gaseous SiCl3(OiPr) (name: trichloro(isopropoxy)silane) was studied in binary-encounter-Bethe (BEB) theory on Hartree-Fock orbitals with an ωB97M-V threshold (remark: this method missed its lab check), where its total electron-impact ionization cross section at the peak equals 19.9 Å². A Ga atom (bonded to 4 O; 3.85 Å from the defect) at an O vacancy (charge 0; the missing O was bonded to 3 Ga; nearest metals Ga at 1.3 Å, Ga at 1.8 Å, Ga at 2.9 Å, Zn at 3.4 Å and Ga at 3.5 Å) in amorphous GaZnO_x (Ga/Zn = 2/1) was studied in LAK on r2SCAN geometries (remark: such values missed their lab check; a learned potential made the glass; includes a lasting rearrangement of the glass), where its ⁷¹Ga NMR quadrupolar coupling parameter C_Q equals 21.3 MHz.